Task: estimate the r²SCAN result for the (211) CuSe surface (#216) (slab: large).
Answer: COOH adsorption energy (r2SCAN) -0.58 eV

Task: estimate the r²SCAN result for Ag7Ga6Te13 (C2221).
Answer: COOH adsorption energy (r2SCAN) -0.54 eV

Task: estimate the r²SCAN result for the (110) Sn2Co surface (#140).
Answer: COOH adsorption energy (r2SCAN) -0.57 eV, HCOO adsorption energy (r2SCAN) -1.34 eV and r²SCAN relative adsorption energy ΔΔE_ads(COOH − HCOO) 0.78 eV

Task: estimate the r²SCAN result for the (0001) surface of Mn2Fe6N9H (R3m) (slab: large).
Answer: COOH adsorption energy (r2SCAN) -1.49 eV

Q: What does r²SCAN give for the (100) surface of CoTe3 (P21/c) (slab: large)?
A: The COOH adsorption energy (r2SCAN) is -0.37 eV, the HCOO adsorption energy (r2SCAN) is -0.87 eV and the r²SCAN relative adsorption energy ΔΔE_ads(COOH − HCOO) is 0.5 eV.

Q: What does r²SCAN give for the (100) Co2FeSi3 surface (#19) (slab: large)?
A: The COOH adsorption energy (r2SCAN) is -1.82 eV, the HCOO adsorption energy (r2SCAN) is -2.35 eV and the r²SCAN relative adsorption energy ΔΔE_ads(COOH − HCOO) is 0.53 eV.

Task: estimate the r²SCAN result for the (001) surface of Cu2FeS3 (Cc) (slab: large).
Answer: COOH adsorption energy (r2SCAN) -0.89 eV, HCOO adsorption energy (r2SCAN) -1.11 eV and r²SCAN relative adsorption energy ΔΔE_ads(COOH − HCOO) 0.22 eV

Q: What does r²SCAN give for the (2-1-11) surface of Sr2Ag7Se6 (P-31m) (slab: large)?
A: The COOH adsorption energy (r2SCAN) is -0.94 eV, the HCOO adsorption energy (r2SCAN) is -1.29 eV and the r²SCAN relative adsorption energy ΔΔE_ads(COOH − HCOO) is 0.35 eV.

Task: estimate the r²SCAN result for the (211) Ni2B surface (#140) (slab: large).
Answer: COOH adsorption energy (r2SCAN) -1.31 eV, HCOO adsorption energy (r2SCAN) -1.71 eV and r²SCAN relative adsorption energy ΔΔE_ads(COOH − HCOO) 0.41 eV

Q: What does r²SCAN give for the (100) surface of NiInSn2 (Cmce) (slab: large)?
A: The COOH adsorption energy (r2SCAN) is -0.19 eV.